## Al5PAs3Sb (R3m), (11-20) surface, 8.1 Å film
GGA-PBE results
ionization potential: 5.2 eV

## Al6N5P (P3m1), neutral H in an interstitial position, 36-atom supercell, referenced to the pure elements
GGA-PBEsol results
defect formation enthalpy ΔH_f: 0.7 eV

## (1 0 0)-oriented barium monosilicide surface (Cmcm), 4.9 Å thin film
r²SCAN results
electronic density of states near the Fermi level (within about 0.2 eV): 1.111 states/eV per atom

## (0 1 0)-oriented cotunnite-type calcium difluoride surface, 7.1 Å thin film
HSE06@PBE results
ionization potential: 9.7 eV
lab value: CaF2 (Fm-3m): ionisation energy = 11.96 eV (printed as work function, counted from valence band top)

## WMoTe4 (Pmn21)
optB86b-vdW results
electronic density of states near the Fermi level (within about 0.4 eV): 0.332 states/eV per atom

## Ti3MoAl8 (Imm2), neutral missing Ti atom (site 1 of 3), 24-atom host supercell
GGA-PBEsol results
mean outward displacement of first-shell atoms from the defect site: -0.019 Å
maximum atomic displacement in the host lattice: 0.150 Å

## (0 1 0)-oriented monoclinic KO3Cl surface (P2_1/m), 8.4 Å thin film
HSE06@PBE results
E_vac − E_CBM: 1.0 eV

## Zr2GeSiO8 (I-4), neutral Zr vacancy (site 2 of 2), 24-atom cell, from the pure elements
WC results
remark: doubtful: it includes the strain energy of another functional's geometry
defect formation enthalpy ΔH_f: 16.8 eV